| Formula | Case | Theory | Remark | Result |
|---|---|---|---|---|
| free-standing (001) slab of polar orthorhombic (Pca21) ZrO2 with 6 cation layers | polar axis c, with 4 H2O taken up on each face per 27 Å² cell, faces named by its polarization as cut | r2SCAN+rVV10 | not checked against measurements; the film left that phase as it relaxed, and what it became depends on the search | mean bond length of O bound to 3 cations (at the polarization's negative face) 2.09 Å; mean Bader charge of O bound to 3 cations (at the polarization's negative face) -1.30 e; mean bond length of OH bound to 2 cations (at the polarization's negative face) 2.19 Å; mean Bader charge of OH bound to 2 cations (at the polarization's negative face) -0.70 e; mean Bader charge of H2O bound to no cations (at the polarization's negative face) -0.01 e |
| freestanding (100)-oriented tetragonal Hf0.5Zr0.5O2 (P42/nmc) thin film with a thickness of 7 cation layers | indexed on a 3.6 × 3.6 × 5.2 Å cell, Hf and Zr in alternate planes, bare | r2SCAN+rVV10 | not checked against measurements; the film left that phase as it relaxed, and what it became depends on the search | mean bond length of O bound to 3 cations (at the surface) 2.15 Å; mean Bader charge of O bound to 3 cations (at the surface) -1.32 e |
| free-standing (011) slab of polar orthorhombic (Pca21) HfO2 with 8 cation layers | polar axis c, with 3 × (O added as a peroxide) on each face per 37 Å² cell | r2SCAN+rVV10 | not checked against measurements | mean bond length of O bound to 3 cations (at the polarization's negative face) 2.07 Å; mean Bader charge of O bound to 3 cations (at the polarization's negative face) -1.27 e; mean bond length of peroxide O bound to 1 cation (at the polarization's negative face) 2.01 Å; mean Bader charge of peroxide O bound to 1 cation (at the polarization's negative face) -0.53 e; mean bond length of peroxide O bound to 2 cations (at the polarization's negative face) 2.27 Å; mean Bader charge of peroxide O bound to 2 cations (at the polarization's negative face) -0.56 e |
| a free-standing (11-20) film of 6 cation layers cut from α (corundum, R-3c) Ga2O3 | indexed on a 5.0 × 5.0 × 13.4 Å cell, with 2 H2O taken up on each face per 39 Å² cell | r2SCAN+rVV10 | not checked against measurements | mean bond length of O bound to 3 cations (at the surface) 1.93 Å; mean Bader charge of O bound to 3 cations (at the surface) -1.28 e; mean bond length of O bound to 4 cations (at the surface) 2.02 Å; mean Bader charge of O bound to 4 cations (at the surface) -1.31 e; mean bond length of OH bound to 1 cation (at the surface) 1.87 Å; mean Bader charge of OH bound to 1 cation (at the surface) -0.67 e |
| a free-standing (0001) film of 7 cation layers cut from α (corundum, R-3c) Al2O3 | indexed on a 4.8 × 4.8 × 13.0 Å cell, 2×2 cell, bare | r2SCAN+rVV10 | not checked against measurements | mean bond length of O bound to 3 cations (at the surface) 1.79 Å; mean Bader charge of O bound to 3 cations (at the surface) -1.65 e |